crystal  symmetry  theory  result
Y2MgTe3  R-3c  r2SCAN+rVV10  mean Bader charge (Y) 1.57 e; mean Bader charge (Mg) 1.54 e; mean Bader charge (Te) -1.56 e
NpSbTe4  C2/m  r2SCAN+rVV10  mean Bader charge (Np) 1.65 e; mean Bader charge (Sb) 0.63 e; mean Bader charge (Te) -0.57 e
Ba6Si2O  P21/c  r²SCAN  mean Bader charge (Ba) 1.07 e; mean Bader charge (Si) -2.19 e; mean Bader charge (O) -1.49 e
KAg2Br3  Pmmn  r2SCAN+rVV10  mean Bader charge (K) 0.84 e; mean Bader charge (Ag) 0.50 e; mean Bader charge (Br) -0.61 e
C4H8N10O6  P21/c  r2SCAN+rVV10  mean Bader charge (C) 1.41 e; mean Bader charge (H) 0.60 e; mean Bader charge (O) -0.77 e; mean Bader charge (N) -0.59 e
Y3Ni4Sn4  Immm  r²SCAN  mean Bader charge (Y) 1.71 e; mean Bader charge (Ni) -0.68 e; mean Bader charge (Sn) -0.60 e
Sc6Ni5Ag  Cmmm  r²SCAN  mean Bader charge (Sc) 1.49 e; mean Bader charge (Ni) -1.51 e; mean Bader charge (Ag) -1.40 e
Pr2Rh3Ge  R-3m  r²SCAN  mean Bader charge (Pr) 1.39 e; mean Bader charge (Rh) -0.85 e; mean Bader charge (Ge) -0.22 e
FrRh(SO4)2  P-1  r²SCAN  mean Bader charge (Fr) 0.95 e; mean Bader charge (Rh) 1.57 e; mean Bader charge (S) 4.05 e; mean Bader charge (O) -1.33 e
CoGaAsO  P4/nmm  r²SCAN  mean Bader charge (Co) 0.11 e; mean Bader charge (Ga) 1.40 e; mean Bader charge (As) -0.20 e; mean Bader charge (O) -1.30 e
MnCrSbF6  C2/c  r2SCAN+U  mean Bader charge (Mn) 1.66 e; mean Bader charge (Cr) 1.58 e; mean Bader charge (Sb) 1.59 e; mean Bader charge (F) -0.81 e
C3H5N  Pnma  r2SCAN+rVV10  mean Bader charge (C) 0.35 e; mean Bader charge (H) 0.06 e; mean Bader charge (N) -1.34 e